## stannite-type Cu2MnSnSe4
PBEsol results
DOS within ~0.4 eV of EF: 0.242 states/eV per atom
spin polarization P close to the Fermi level: 12.61 %
highest spin magnetic moment among all atomic sites: 3.994 μB

## Ti5V2C3 (R-3m), point defect O_C (site 1 of 2), 1 out of 12
BEEF-vdW results
remark: doubtful: the cells may differ in a second way, such as a distortion that only some of them made, so their differences needn't come from the stated change
DOS within ~0.4 eV of EF: 0.842 states/eV per atom

## BaCaMgZn (F-43m)
PBEsol+D3(BJ) results
DOS within ~0.4 eV of EF: 0.865 states/eV per atom

## HgAsP (P3m1), point defect Te_P, 1 out of 9
rVV10 results
DOS within ~0.4 eV of EF: 0.235 states/eV per atom

## BaMg2PtSi (I4mm), point defect Si_i⁰, 25 atoms per supercell
optB88-vdW results
remark: doubtful: the average over energy may be far from the value at the Fermi level itself, and can even change the other way
DOS within ~0.4 eV of EF: 0.410 states/eV per atom

## In3SbTe6 (Pm)
r²SCAN+D4 results
DOS within ~0.4 eV of EF: 0.244 states/eV per atom

## TaTi3Si2Ge2 (Pmm2)
r²SCAN+SOC results
DOS within ~0.4 eV of EF: 0.515 states/eV per atom

## Ni3Zn4 (P63/m), point defect Al_Zn (next to 9 Ni and 3 Zn), 1 out of 16
PBEsol results
DOS within ~0.4 eV of EF: 0.509 states/eV per atom

## Ti2ZnGa (P4/mmm), point defect Sn_Ga, 1 out of 8
HSE06 results
DOS within ~0.4 eV of EF: 0.609 states/eV per atom

## TaNi5 (F-43m)
vdW-DF3-opt2 results
DOS within ~0.4 eV of EF: 0.918 states/eV per atom

## Ce2InGe2 (P4/mbm)
PBEsol+SOC results
DOS within ~0.4 eV of EF: 3.017 states/eV per atom
highest spin magnetic moment among all atomic sites: 0.533 μB
largest magnitude of the atomic orbital moment μL: 0.503 μB

## Y4Pd3Ge (Pmm2), point defect V_Pd⁰ (site 2 of 3), 32 atoms per supercell
PBEsol results
DOS within ~0.4 eV of EF: 0.731 states/eV per atom

## BaAuIn3 (Fmm2)
HSE06 results
DOS within ~0.4 eV of EF: 0.371 states/eV per atom

## Zr2Pd9Cu (P4/mmm), neutral Zr vacancy, 24-atom cell
LDA results
DOS within ~0.4 eV of EF: 0.898 states/eV per atom

## Co2AgAl3 (P4/mmm)
AM05 results
DOS within ~0.4 eV of EF: 0.478 states/eV per atom

## HfCoSi (Pnma), point defect Al_Co, Al doping level: 12.5%
HSE06 results
DOS within ~0.4 eV of EF: 0.361 states/eV per atom